La5Tl3 [I4/mcm, no. 140] by WC => density of states within about 0.4 eV of the Fermi energy 1.175 states/eV per atom
RhPdIn2 [P4/mmm, no. 123] by MS-PBEl => density of states within about 0.4 eV of the Fermi energy 0.439 states/eV per atom
Hf2Sn [I4/mmm, no. 139] by PBEsol => density of states within about 0.2 eV of the Fermi energy 0.504 states/eV per atom, average Fermi velocity 3.319 10⁵ m/s
La6As2SeS3 [C2/m, no. 12], neutral S vacancy defect (v_S) (site 1 of 2), 36-site supercell by HSE06 => density of states within about 0.4 eV of the Fermi energy 0.381 states/eV per atom
Ca3Ga4Si2, (110) surface slab, thickness t ≈ 8 Å (ordered-cell indices), Li substitution at the outermost Ca sites by HSE06 => calculated band gap E_g 0.00 eV
LiCaAs [P4/nmm, no. 129], (100) surface plane, 10.5 Å thin film by LAK => EA 2.07 eV
UFe3B2 [P6/mmm, no. 191], neutral U vacancy defect (v_U), supercell size: 36 atoms, reference: pure elements by MACE-MPA-0 (machine-learned potential) => defect formation enthalpy ΔH_f 3.39 eV
CaTiF6 [C2/m, no. 12], (100) surface plane, 4.1 Å thin film by r2SCAN => calculated lowest direct bandgap 5.148 eV
Ir3Co [Pmmm, no. 47] by PBEsol => lattice parameter a 2.677 angstrom, unit cell dimension b 3.720 angstrom, length of lattice vector c 5.303 angstrom
MgBiO3 [R-3, no. 148], (11-20) surface plane, 11.1 Å thin film by PBEsol => E_vac − E_VBM 5.89 eV
TaPt3Se8 [P-3m1, no. 164], neutral Pt antisite on the Se site (Pt_Se) (site 1 of 4), 36-site supercell by r²SCAN+D3(BJ) => average outward displacement of the defect's nearest neighbors 0.035 angstrom, greatest distance moved by any host atom 0.153 angstrom
Hf3Si2 [P4/mbm, no. 127], Au-for-Hf substitution (Au_Hf) (4-fold site), sublattice concentration 1/24 by r2SCAN => density of states within about 0.4 eV of the Fermi energy 0.566 states/eV per atom